Computed values

Formula & Space group & Case & Theory & Remark & E_vac − E_F [eV] \\
\hline
NiHfAs2 & - & (001) film, about 13 Å thick (on the ordered crystal's own axes), with P for the outermost As & PBEsol & - & 4.59 \\
tetragonal Sc3AuGa2 & #123 & (110) facet, 7.2 Å film & PBEsol & - & 3.99 \\
orthorhombic CaNiGa2 & #63 & (001) facet, 6.9 Å film & optPBE-vdW & - & 4.02 \\
hexagonal Sc6PtTe2 & #189 & (10-10) facet, 20.1 Å film & r²SCAN+SOC & - & 3.33 \\
rhombohedral ScPt3Ga3 & #148 & (10-11) facet, 11.0 Å film & LDA & - & 4.56 \\
tetragonal ordered Ba0.5Sr0.5MgBi2 & #107 & (100) facet, 9.3 Å film & SOGGA & - & 3.54 \\
HfZrTaSe6 & - & neutral Ta-on-Hf antisite in a sheet, 36-atom cell & HSE06 & - & 5.13 \\
SrScP & - & (100) film, about 10 Å thick (on the ordered crystal's own axes), with Zr for the outermost Sc & HSE06 & - & 3.35 \\
tetragonal Sc2HfIn3 & #123 & (101) facet, 9.2 Å film & PBEsol & - & 3.64 \\
monoclinic Pb3S2Te & #15 & (010) facet, 6.5 Å film & r2SCAN & - & 4.47 \\
CaY2Te3 & - & (010) film, about 9 Å thick, with Pb for the outermost Ca & PBEsol & - & 3.17 \\
tetragonal Sr2Sb & #139 & (100) facet, 9.9 Å film & EV93 & - & 2.13 \\
ordered HfS1.5Se0.5 & - & neutral vacancy on the Hf sublattice (V_Hf) (next to 3 S and 3 Se) in a sheet, 36-atom cell & PBEsol & doubtful & 6.13 \\
VHfTaC3 & I4mm & (100) surface, 6.3 Å film & HSE06 & - & 4.04 \\
monoclinic Pd5Ge & #12 & (110) facet, 8.9 Å film & SOGGA & - & 5.01 \\
tetragonal MgInAl & #129 & (100) facet, 9.3 Å film & r²SCAN+rVV10 & - & 4.00 \\
orthorhombic TiIr2 & #65 & (010) facet, 11.8 Å film & r2SCAN & - & 5.05 \\
monoclinic Fe3Ni7 & #12 & (100) facet, 12.4 Å film & PBEsol & - & 4.27 \\
monoclinic iridium dinitride (IrN2) & #14 & (001) facet, 6.9 Å film & TASK & - & 4.33 \\
rhombohedral V4C3 & #166 & (10-11) facet, 12.5 Å film & r2SCAN & - & 4.77 \\
Mn6Ge2P & P-62m & (10-10) surface, 21.9 Å film & HSE06 & - & 4.24 \\
hexagonal Pt3Al2 & #194 & (0001) facet, 19.4 Å film & r²SCAN+SOC & - & 4.84 \\
TiCo2Al & - & film with its surfaces parallel to the (100) planes, about 9 Å thick (on the ordered crystal's own axes), with Ga for the outermost Al & MS0 & doubtful: the cells may be in different spin or electronic states, so their differences needn't come from the stated change & 3.92 \\
Y3AgZn2 & P4/mmm & (110) surface, 7.5 Å film & HSE06 & - & 3.51 \\
tetragonal CoPt5 & #123 & (101) facet, 10.6 Å film & r2SCAN & - & 5.15 \\
rhombohedral Zr2S3 & #148 & (11-20) facet, 9.2 Å film & HISS & - & 4.66 \\
Zr2CrZn & P4/mmm & (110) surface, 4.6 Å film & BEEF-vdW & doubtful & 4.22 \\
Hf2TiN & Immm & (010) surface, 10.2 Å film & PBEsol & - & 3.49 \\
tetragonal Sc2NiAl4Si2 & #139 & (001) facet, 9.3 Å film & vdW-DF3-opt2 & - & 3.50 \\
TaIr3 & R-3m & (0001) surface, 11.1 Å film & HSE12s & - & 5.58 \\
orthorhombic trimanganese silicide (Mn3Si) & #59 & (100) facet, 4.1 Å film & r2SCAN & doubtful & 4.57 \\
CaAu2Zn5 & Immm & (100) surface, 9.5 Å film & HSE06 & - & 3.73 \\